DFT results

Q: What does DFT-HSE06 give for FrPuSbO$_{6}$ [C2/m]?
A: The calculated bandgap energy is 1.88 eV.